Crystal, Space group, Case, Theory, Remark, Result, expt.
L12 Pd₃Au, -, -, DFT (PBEsol), -, density 14.17 g/cm³; mean distance to the nearest neighbour 2.776 Å; lattice constant a 3.926 Å; mean distance from Pd to its 12 nearest neighbours 2.776 Å; mean distance from Au to its 12 nearest neighbours 2.776 Å, -
ordered In₀.₅Ga₀.₅N, R-3m, -, DFT (PBEsol), -, density 8.035 g/cm³; mean distance to the nearest neighbour 2.189 Å; lattice constant a 3.138 Å; lattice constant c 15.45 Å; mean distance from the In site to its 6 nearest neighbours 2.296 Å, -
defect chalcopyrite ZnGa2Se4, I-4, -, DFT (PBEsol), doubtful, density 5.251 g/cm³; mean distance to the nearest neighbour 2.427 Å, "density = 5.21 g/cm³ (defect chalcopyrite, structure assignment uncertain)"
beta-carborundum, -, [110] axis strained uniaxially by +0.8%, DFT (PBEsol), -, density 3.186 g/cm³; mean distance to the nearest neighbour 1.890 Å; shortest distance from Si to its first shell of neighbours 1.890 Å; longest distance from Si to its first shell of neighbours 1.896 Å; mean transverse strain -0.129 %, "unstrained SiC (β, F-43m): density = 3.16 g/cm³"
ScB3N4, P-43m, -, DFT (PBEsol), -, density 3.585 g/cm³; mean distance to the nearest neighbour 1.687 Å; lattice constant a 3.953 Å; mean distance from the Sc site to its 4 nearest neighbours 1.920 Å, -
tungsten monophosphide (WP), P-6m2, -, DFT (PBEsol), -, density 12.49 g/cm³; mean distance to the nearest neighbour 2.448 Å; lattice constant a 3.212 Å; lattice constant c 3.195 Å; mean distance from the W site to its 6 nearest neighbours 2.448 Å, WP (Pnma): density = 12.4 g/cm³
ordered Zr₀.₇₅Ti₀.₂₅O₂, C222, -, DFT (PBEsol), -, density 4.610 g/cm³; mean distance to the nearest neighbour 2.008 Å; lattice constant a 5.568 Å; lattice constant b 10.43 Å; lattice constant c 5.577 Å; mean distance from Ti to its 6 nearest neighbours 1.979 Å, -
AuGa₂, Fm-3m, [001] axis strained uniaxially by +1.2%, DFT (PBEsol), -, density 9.907 g/cm³; mean distance to the nearest neighbour 2.636 Å; shortest distance from Ga to its first shell of neighbours 2.636 Å; longest distance from Ga to its first shell of neighbours 2.636 Å; mean transverse strain -0.557 %, -
MoAu₃, Fm-3m, -, DFT (PBEsol), not the ground state, density 17.16 g/cm³; lattice constant a 6.429 Å; mean distance from Au to its 8 nearest neighbours 2.784 Å, -
ordered CdS₀.₅Te₀.₅, R-3m, -, DFT (PBEsol), -, density 6.837 g/cm³; mean distance to the nearest neighbour 2.808 Å; lattice constant a 4.008 Å; lattice constant c 20.13 Å; mean distance from the Cd site to its 6 nearest neighbours 2.862 Å, -
B2 cobalt monoaluminide, -, biaxially strained by +0.8% in the (001) plane, DFT (PBEsol), -, density 6.283 g/cm³; mean distance to the nearest neighbour 2.452 Å; shortest distance from Al to its first shell of neighbours 2.452 Å; longest distance from Al to its first shell of neighbours 2.452 Å; strain normal to the (001) plane -0.636 %, unstrained CoAl (Pm-3m): density = 6.04 g/cm³ (given as specific gravity)
tetragonal CsAuCl₃ perovskite, -, -, DFT (PBEsol), -, density 4.991 g/cm³; lattice constant a 7.322 Å; lattice constant c 10.83 Å, "a = 7.49, c = 10.87 Å (tetragonal perovskite superlattice)"